Simulation summary

scalar-relativistic r2SCAN run on Ga–Cs pair (neutral atoms, isolated), lowest of the calculated electronic states finished: energy of the next electron configuration found above the lowest at 0.3 Å separation = 0.62 eV, energy of the next electron configuration found above the lowest at 0.35 Å separation = 0.69 eV, energy of the next electron configuration found above the lowest at 0.4 Å separation = 0.64 eV, energy of the next electron configuration found above the lowest at 0.45 Å separation = 0.50 eV, energy of the next electron configuration found above the lowest at 0.6 Å separation = 0.38 eV, energy of the next electron configuration found above the lowest at 0.7 Å separation = 0.03 eV
scalar-relativistic r2SCAN run on Rb–Te pair (neutral atoms, isolated), lowest of the calculated electronic states finished: energy of the next electron configuration found above the lowest at 0.3 Å separation = 0.48 eV, energy of the next electron configuration found above the lowest at 0.35 Å separation = 0.51 eV, energy of the next electron configuration found above the lowest at 0.4 Å separation = 0.19 eV, energy of the next electron configuration found above the lowest at 0.5 Å separation = 0.03 eV, energy of the next electron configuration found above the lowest at 0.6 Å separation = 0.53 eV, energy of the next electron configuration found above the lowest at 0.7 Å separation = 0.44 eV
scalar-relativistic r2SCAN run on P–Ca pair (neutral atoms, isolated), lowest of the calculated electronic states finished: energy of the next electron configuration found above the lowest at 0.35 Å separation = 0.12 eV, energy of the next electron configuration found above the lowest at 0.4 Å separation = 0.72 eV, energy of the next electron configuration found above the lowest at 0.7 Å separation = 0.30 eV, energy of the next electron configuration found above the lowest at 0.8 Å separation = 0.65 eV, energy of the next electron configuration found above the lowest at 0.9 Å separation = 0.89 eV, energy of the next electron configuration found above the lowest at 1 Å separation = 0.24 eV
scalar-relativistic r2SCAN run on an isolated pair of neutral F and Lu atoms, lowest electronic state found finished: energy of the next electron configuration found above the lowest at 0.8 Å separation = 0.07 eV, energy of the next electron configuration found above the lowest at 0.9 Å separation = 0.88 eV, energy of the next electron configuration found above the lowest at 1 Å separation = 0.26 eV, energy of the next electron configuration found above the lowest at 1.1 Å separation = 0.97 eV
scalar-relativistic r2SCAN run on B–Xe pair (neutral atoms, isolated), lowest of the calculated electronic states finished: energy of the next electron configuration found above the lowest at 0.15 Å separation = 0.58 eV, energy of the next electron configuration found above the lowest at 0.35 Å separation = 0.53 eV, energy of the next electron configuration found above the lowest at 0.7 Å separation = 0.39 eV, energy of the next electron configuration found above the lowest at 0.8 Å separation = 0.84 eV, energy of the next electron configuration found above the lowest at 1.1 Å separation = 0.62 eV, energy of the next electron configuration found above the lowest at 1.2 Å separation = 0.46 eV
scalar-relativistic r2SCAN run on He–Zr pair (neutral atoms, isolated), lowest of the calculated electronic states finished: energy of the next electron configuration found above the lowest at 1.4 Å separation = 0.38 eV, energy of the next electron configuration found above the lowest at 1.5 Å separation = 0.45 eV, energy of the next electron configuration found above the lowest at 1.6 Å separation = 0.50 eV, energy of the next electron configuration found above the lowest at 1.8 Å separation = 0.55 eV, energy of the next electron configuration found above the lowest at 2 Å separation = 0.42 eV, energy of the next electron configuration found above the lowest at 2.2 Å separation = 0.30 eV
scalar-relativistic r2SCAN run on Ga–W pair (neutral atoms, isolated), lowest of the calculated electronic states finished: energy of the next electron configuration found above the lowest at 0.6 Å separation = 0.46 eV, energy of the next electron configuration found above the lowest at 0.8 Å separation = 0.17 eV, energy of the next electron configuration found above the lowest at 0.9 Å separation = 0.53 eV, energy of the next electron configuration found above the lowest at 1 Å separation = 0.65 eV, energy of the next electron configuration found above the lowest at 1.1 Å separation = 0.01 eV, energy of the next electron configuration found above the lowest at 1.2 Å separation = 0.65 eV
scalar-relativistic r2SCAN run on Co–Cu pair (neutral atoms, isolated), lowest of the calculated electronic states finished: energy of the next electron configuration found above the lowest at 1.3 Å separation = 0.03 eV, energy of the next electron configuration found above the lowest at 1.4 Å separation = 0.04 eV, energy of the next electron configuration found above the lowest at 1.5 Å separation = 0.19 eV, energy of the next electron configuration found above the lowest at 1.6 Å separation = 0.18 eV, energy of the next electron configuration found above the lowest at 1.8 Å separation = 0.09 eV, energy of the next electron configuration found above the lowest at 2 Å separation = 0.02 eV
scalar-relativistic r2SCAN run on Mn–Sn pair (neutral atoms, isolated), lowest of the calculated electronic states finished: energy of the next electron configuration found above the lowest at 1.2 Å separation = 0.01 eV, energy of the next electron configuration found above the lowest at 1.3 Å separation = 0.13 eV, energy of the next electron configuration found above the lowest at 1.4 Å separation = 0.01 eV, energy of the next electron configuration found above the lowest at 1.5 Å separation = 0.14 eV, energy of the next electron configuration found above the lowest at 1.6 Å separation = 0.06 eV, energy of the next electron configuration found above the lowest at 1.8 Å separation = 0.37 eV
scalar-relativistic r2SCAN run on Mg–Ag pair (neutral atoms, isolated), lowest of the calculated electronic states finished: energy of the next electron configuration found above the lowest at 0.3 Å separation = 0.77 eV, energy of the next electron configuration found above the lowest at 0.35 Å separation = 0.65 eV, energy of the next electron configuration found above the lowest at 0.5 Å separation = 0.70 eV, energy of the next electron configuration found above the lowest at 0.7 Å separation = 0.01 eV, energy of the next electron configuration found above the lowest at 0.8 Å separation = 0.80 eV, energy of the next electron configuration found above the lowest at 0.9 Å separation = 0.96 eV
scalar-relativistic r2SCAN run on an isolated pair of neutral Na and Nb atoms, lowest electronic state found finished: energy of the next electron configuration found above the lowest at 0.2 Å separation = 0.01 eV, energy of the next electron configuration found above the lowest at 0.25 Å separation = 0.57 eV, energy of the next electron configuration found above the lowest at 0.4 Å separation = 0.88 eV, energy of the next electron configuration found above the lowest at 0.45 Å separation = 0.37 eV, energy of the next electron configuration found above the lowest at 0.5 Å separation = 0.05 eV, energy of the next electron configuration found above the lowest at 0.6 Å separation = 0.56 eV
scalar-relativistic r2SCAN run on Sr–Re pair (neutral atoms, isolated), lowest of the calculated electronic states finished: energy of the next electron configuration found above the lowest at 0.35 Å separation = 0.51 eV, energy of the next electron configuration found above the lowest at 0.4 Å separation = 0.12 eV, energy of the next electron configuration found above the lowest at 1 Å separation = 0.92 eV, energy of the next electron configuration found above the lowest at 1.3 Å separation = 0.20 eV, energy of the next electron configuration found above the lowest at 1.4 Å separation = 0.47 eV, energy of the next electron configuration found above the lowest at 1.5 Å separation = 0.95 eV
scalar-relativistic r2SCAN run on Ti–Ag pair (neutral atoms, isolated), lowest of the calculated electronic states finished: energy of the next electron configuration found above the lowest at 1.8 Å separation = 0.02 eV, energy of the next electron configuration found above the lowest at 2 Å separation = 0.03 eV, energy of the next electron configuration found above the lowest at 2.2 Å separation = 0.04 eV, energy of the next electron configuration found above the lowest at 2.4 Å separation = 0.06 eV
scalar-relativistic r2SCAN run on Cl–Sr pair (neutral atoms, isolated), lowest of the calculated electronic states finished: energy of the next electron configuration found above the lowest at 1 Å separation = 0.91 eV, energy of the next electron configuration found above the lowest at 1.1 Å separation = 0.57 eV, energy of the next electron configuration found above the lowest at 1.2 Å separation = 0.19 eV, energy of the next electron configuration found above the lowest at 1.3 Å separation = 0.28 eV
scalar-relativistic r2SCAN run on Mn–Kr pair (neutral atoms, isolated), lowest of the calculated electronic states finished: energy of the next electron configuration found above the lowest at 1.6 Å separation = 0.01 eV, energy of the next electron configuration found above the lowest at 1.8 Å separation = 0.68 eV, energy of the next electron configuration found above the lowest at 2 Å separation = 0.80 eV, energy of the next electron configuration found above the lowest at 2.2 Å separation = 0.83 eV, energy of the next electron configuration found above the lowest at 2.4 Å separation = 0.92 eV
scalar-relativistic r2SCAN run on an isolated pair of neutral Y and W atoms, lowest electronic state found finished: energy of the next electron configuration found above the lowest at 0.35 Å separation = 0.28 eV, energy of the next electron configuration found above the lowest at 0.4 Å separation = 0.18 eV, energy of the next electron configuration found above the lowest at 0.9 Å separation = 0.84 eV, energy of the next electron configuration found above the lowest at 1.2 Å separation = 0.54 eV, energy of the next electron configuration found above the lowest at 1.3 Å separation = 0.33 eV, energy of the next electron configuration found above the lowest at 1.4 Å separation = 0.94 eV
scalar-relativistic r2SCAN run on Mo–Hf pair (neutral atoms, isolated), lowest of the calculated electronic states finished: energy of the next electron configuration found above the lowest at 2.2 Å separation = 0.31 eV
scalar-relativistic r2SCAN run on an isolated pair of neutral Kr and Mo atoms, lowest electronic state found finished: energy of the next electron configuration found above the lowest at 2 Å separation = 0.11 eV, energy of the next electron configuration found above the lowest at 2.2 Å separation = 0.49 eV, energy of the next electron configuration found above the lowest at 2.4 Å separation = 0.92 eV
scalar-relativistic r2SCAN run on isolated Mn⁰–Mn⁰ atom pair, lowest of the calculated electronic states finished: energy of the next electron configuration found above the lowest at 0.2 Å separation = 0.08 eV, energy of the next electron configuration found above the lowest at 0.25 Å separation = 0.84 eV, energy of the next electron configuration found above the lowest at 0.45 Å separation = 0.30 eV, energy of the next electron configuration found above the lowest at 0.6 Å separation = 0.91 eV, energy of the next electron configuration found above the lowest at 0.7 Å separation = 0.74 eV, energy of the next electron configuration found above the lowest at 0.8 Å separation = 0.09 eV
scalar-relativistic r2SCAN run on O–Pd pair (neutral atoms, isolated), lowest of the calculated electronic states finished: energy of the next electron configuration found above the lowest at 0.9 Å separation = 0.95 eV, energy of the next electron configuration found above the lowest at 1 Å separation = 0.92 eV, energy of the next electron configuration found above the lowest at 1.1 Å separation = 0.71 eV, energy of the next electron configuration found above the lowest at 1.2 Å separation = 0.49 eV, energy of the next electron configuration found above the lowest at 1.3 Å separation = 0.31 eV, energy of the next electron configuration found above the lowest at 1.4 Å separation = 0.20 eV
scalar-relativistic r2SCAN run on Ne–Ti pair (neutral atoms, isolated), lowest of the calculated electronic states finished: energy of the next electron configuration found above the lowest at 2.4 Å separation = 0.12 eV, energy of the next electron configuration found above the lowest at 2.6 Å separation = 0.08 eV, energy of the next electron configuration found above the lowest at 2.8 Å separation = 0.06 eV
scalar-relativistic r2SCAN run on La–Lu pair (neutral atoms, isolated), lowest of the calculated electronic states finished: energy of the next electron configuration found above the lowest at 2 Å separation = 0.12 eV, energy of the next electron configuration found above the lowest at 2.2 Å separation = 0.09 eV, energy of the next electron configuration found above the lowest at 2.4 Å separation = 0.07 eV, energy of the next electron configuration found above the lowest at 2.6 Å separation = 0.17 eV
scalar-relativistic r2SCAN run on H–Rb pair (neutral atoms, isolated), lowest of the calculated electronic states finished: energy of the next electron configuration found above the lowest at 0.1 Å separation = 0.91 eV, energy of the next electron configuration found above the lowest at 0.125 Å separation = 0.81 eV, energy of the next electron configuration found above the lowest at 0.15 Å separation = 0.78 eV, energy of the next electron configuration found above the lowest at 0.2 Å separation = 0.84 eV, energy of the next electron configuration found above the lowest at 0.25 Å separation = 0.91 eV, energy of the next electron configuration found above the lowest at 0.3 Å separation = 0.94 eV
scalar-relativistic r2SCAN run on Pd–Ir pair (neutral atoms, isolated), lowest of the calculated electronic states finished: energy of the next electron configuration found above the lowest at 2.2 Å separation = 0.01 eV